DFT results

La4Mn6O19 [I23]; r2SCAN+U; on-site magnetic moment m_Mn: 2.62 Bohr magnetons
chromium nickel phosphide CrNi₅P [P4/mmm]; r2SCAN; on-site magnetic moment m_Cr: 2.74 Bohr magnetons
strontium silver manganese sulfide SrAg₂MnS₄ [I4̄2m]; r2SCAN; on-site magnetic moment m_Ag: -0.11 Bohr magnetons; on-site magnetic moment m_Mn: 3.60 Bohr magnetons; on-site magnetic moment m_S: -0.11 Bohr magnetons
Ca3Y9Al18CrSiO48 [P1]; r2SCAN+U; on-site magnetic moment m_Cr: 1.04 Bohr magnetons
Mn₇V(PO₄)₁₂ [P1]; r2SCAN+U; on-site magnetic moment m_V: 0.05 Bohr magnetons
Sc2FePt9 [P4/mmm]; r2SCAN; on-site magnetic moment m_Fe: 3.63 Bohr magnetons
La₁₀Si₃Sb₃ [P6̄2m]; r2SCAN; on-site magnetic moment m_Si: -0.07 Bohr magnetons
MnPuF6 [Fm-3m]; r2SCAN+U; on-site magnetic moment m_Mn: 4.15 Bohr magnetons; on-site magnetic moment m_Pu: 3.71 Bohr magnetons